{"compound": "CuPt2", "space_group": "P63/mmc, #194", "method": "AM05", "density of states N(E) averaged over approximately E_F ± 0.2 eV [states/eV per atom]": 0.917}
{"compound": "NbPt", "space_group": "P4/nmm, #129", "system": "in the unit cell of WPt", "method": "rSCAN", "density of states N(E) averaged over approximately E_F ± 0.2 eV [states/eV per atom]": 0.551, "mean Fermi velocity ⟨v_F⟩ [10⁵ m/s]": 5.461}
{"compound": "Cu2HfP2", "space_group": "P-3m1, #164", "system": "pressurized to 4 GPa", "method": "HSE12s", "density of states N(E) averaged over approximately E_F ± 0.2 eV [states/eV per atom]": 0.075}
{"compound": "Co2NbSi2", "space_group": "I4/mmm, #139", "system": "(100) in-plane biaxial strain of +2.4%", "method": "mBEEF", "density of states N(E) averaged over approximately E_F ± 0.2 eV [states/eV per atom]": 0.444, "elastic strain energy [meV/atom]": 16.46, "⟨σ_∥⟩ (tension positive) [GPa]": 8.956}
{"compound": "GaIn2Te3", "space_group": "P-3m1, #164", "system": "(0001) in-plane biaxial strain of +1%", "method": "HSE06", "density of states N(E) averaged over approximately E_F ± 0.2 eV [states/eV per atom]": 0.411}
{"compound": "RuZr3", "space_group": "Immm, #71", "method": "LDA", "density of states N(E) averaged over approximately E_F ± 0.2 eV [states/eV per atom]": 1.030, "mean Fermi velocity ⟨v_F⟩ [10⁵ m/s]": 3.231}
{"compound": "Au4Ca2GaIn2Zn", "space_group": "C222, #21", "system": "in the unit cell of Ba2Au4ZnGaIn2", "method": "r²SCAN", "density of states N(E) averaged over approximately E_F ± 0.2 eV [states/eV per atom]": 0.484}
{"compound": "I2Lu2Pb", "space_group": "R-3m, #166", "system": "(0001) in-plane biaxial strain of -0.75%", "method": "rVV10", "density of states N(E) averaged over approximately E_F ± 0.2 eV [states/eV per atom]": 0.170, "elastic strain energy [meV/atom]": 0.905, "⟨σ_∥⟩ (tension positive) [GPa]": -0.468}
{"compound": "CaRhSn3", "space_group": "I4mm", "method": "BEEF-vdW", "density of states N(E) averaged over approximately E_F ± 0.2 eV [states/eV per atom]": 0.414}
{"compound": "Pt4SiP", "space_group": "R-3m", "system": "on the lattice of Rh4SiP", "method": "optB88-vdW", "density of states N(E) averaged over approximately E_F ± 0.2 eV [states/eV per atom]": 0.759}
{"compound": "B2MnTi2", "space_group": "Cmmm, #65", "method": "r²SCAN", "density of states N(E) averaged over approximately E_F ± 0.2 eV [states/eV per atom]": 0.398}
{"compound": "AgCuInSc", "space_group": "F-43m, #216", "system": "(001) in-plane biaxial strain of +2%", "method": "AM05", "density of states N(E) averaged over approximately E_F ± 0.2 eV [states/eV per atom]": 0.378, "mean Fermi velocity ⟨v_F⟩ [10⁵ m/s]": 5.858, "elastic strain energy [meV/atom]": 4.098, "⟨σ_∥⟩ (tension positive) [GPa]": 1.754}
{"compound": "Ca2PtN2", "space_group": "I4/mmm", "method": "LDA", "density of states N(E) averaged over approximately E_F ± 0.2 eV [states/eV per atom]": 0.746}
{"compound": "N5Nb4", "space_group": "I4/m, #87", "system": "+1.5% uniaxial strain parallel to [100]", "method": "HSEsol", "density of states N(E) averaged over approximately E_F ± 0.2 eV [states/eV per atom]": 0.156, "elastic strain energy [meV/atom]": 4.027, "uniaxial stress σ (positive in tension) [GPa]": 7.766}
{"compound": "AuV2", "space_group": "C2/m, #12", "system": "uniaxial ε_[001] = -2.4%, ε_⊥ = 0", "method": "r2SCAN+SOC", "density of states N(E) averaged over approximately E_F ± 0.2 eV [states/eV per atom]": 0.937, "elastic strain energy [meV/atom]": 6.555, "uniaxial stress σ (positive in tension) [GPa]": -6.187}
{"compound": "C2Hf4PSi", "space_group": "P-6m2, #187", "method": "AM05", "density of states N(E) averaged over approximately E_F ± 0.2 eV [states/eV per atom]": 0.327}
{"compound": "AsNbNi", "space_group": "P-62m, #189", "method": "r²SCAN", "density of states N(E) averaged over approximately E_F ± 0.2 eV [states/eV per atom]": 0.575}
{"compound": "Ag4AlSc", "space_group": "F-43m, #216", "method": "OFR2", "remark": "doubtful", "density of states N(E) averaged over approximately E_F ± 0.2 eV [states/eV per atom]": 0.237}
{"compound": "GeNiPtSi", "space_group": "Pmm2, #25", "method": "HSE06", "density of states N(E) averaged over approximately E_F ± 0.2 eV [states/eV per atom]": 0.166, "mean Fermi velocity ⟨v_F⟩ [10⁵ m/s]": 8.178, "isotropic shear modulus μ (Hill approximation) [GPa]": 65.85, "Young's modulus E in the Hill approximation [GPa]": 175.0, "polycrystalline Poisson's ratio ν (Hill average)": 0.329, "v_L (polycrystal) [km/s]": 4.912}
{"compound": "AuBaMg2", "space_group": "Cmcm, #63", "method": "HSE06", "remark": "doubtful", "density of states N(E) averaged over approximately E_F ± 0.2 eV [states/eV per atom]": 0.439}
{"compound": "anti-NiAs-type NNb", "method": "r²SCAN", "density of states N(E) averaged over approximately E_F ± 0.2 eV [states/eV per atom]": 0.184, "mean Fermi velocity ⟨v_F⟩ [10⁵ m/s]": 4.484}
{"compound": "Zr4CN", "space_group": "I-4m2", "method": "PBEsol", "density of states N(E) averaged over approximately E_F ± 0.2 eV [states/eV per atom]": 0.561, "isotropic shear modulus μ (Hill approximation) [GPa]": 94.62, "Young's modulus E in the Hill approximation [GPa]": 236.8, "c11 [GPa]": 332.9, "c12 [GPa]": 92.64, "c13 [GPa]": 85.58}
{"compound": "Ir2Ni", "space_group": "P-3m1, #164", "system": "-1% uniaxial strain parallel to [11-20]", "method": "LDA", "density of states N(E) averaged over approximately E_F ± 0.2 eV [states/eV per atom]": 1.321, "mean Fermi velocity ⟨v_F⟩ [10⁵ m/s]": 3.862, "largest atomic spin magnetic moment [μB]": 0.000}
{"compound": "AgCu", "space_group": "P6/mmm, #191", "system": "in the unit cell of CuIn", "method": "r²SCAN", "density of states N(E) averaged over approximately E_F ± 0.2 eV [states/eV per atom]": 0.305}